First-principles data

## orthorhombic RhTi$_3$ (space group No. 63)
r2SCAN+SOC results
density of states within about 0.2 eV of the Fermi level: 0.836 states/eV per atom